When S (sulphur) (#12) (at 8 GPa) is calculated with GAM, the calculated bandgap energy is 0.00 eV. When S (native sulfur, Fddd) at ambient pressure is measured, the band gap is 2.6 eV (approximate).

We ran SOGGA11-X on CdZn3S2Se2 (#35) (on the lattice of PbZn3S2Se2) and found that its calculated bandgap energy is 3.50 eV.